{"compound": "CaAg4Au8", "space_group": "I4/mmm", "method": "r2SCAN", "nearest neighbours (Ag–Au) [Å]": 2.75, "nearest neighbours (Ca–Au) [Å]": 3.24}
{"compound": "Ca2MgPt3Si4 (calcium magnesium platinum silicide)", "space_group": "#115", "method": "r2SCAN", "resistivity times mean free path along worst axis [×10⁻¹⁶ Ω m²]": 21.0}
{"compound": "Ta4AlC2S", "space_group": "P-6m2", "method": "r2SCAN", "remark": "metallic, and in good metals electrons carry most of the heat", "bulk over shear modulus": 1.69, "longitudinal sound speed [km/s]": 5.55, "transverse sound speed [km/s]": 3.19, "mean sound speed [km/s]": 3.54, "Debye temperature [K]": 438, "minimum lattice thermal conductivity [W/(m K)]": 1.1}
{"compound": "LaAg5Cl8", "space_group": "I-4", "method": "HSE06", "theoretical least direct gap [eV]": 3.64, "theoretical band gap with spin-orbit coupling [eV]": 3.39}
{"compound": "chalcopyrite CuGaSe2", "method": "r2SCAN", "shear modulus [GPa]": 32.3, "Young's modulus [GPa]": 83.9, "Poisson ratio": 0.30, "density [g/cm³]": 5.54, "hydrostatic bulk modulus [GPa]": 69.8, "universal anisotropy index": 0.78, "experiment": "density 5.56 g/cm³ (chalcopyrite), bulk modulus 71 GPa (chalcopyrite)"}
{"compound": "CsCl-type CoSi", "method": "r2SCAN", "colour CIELAB (L*)": 74, "colour CIELAB (a*)": 3, "colour CIELAB (b*)": -1, "colour CIELAB (C*)": 3}
{"compound": "leucophane (NaCaBeSi2O6F)", "method": "r2SCAN", "distance to the next valence band [eV]": 0.00}
{"compound": "Ba5As2OSe", "space_group": "Cmc21", "method": "r²SCAN+rVV10", "elastic constant (C44) [GPa]": 11.4, "elastic constant (C55) [GPa]": 26.1, "elastic constant (C66) [GPa]": 19.0}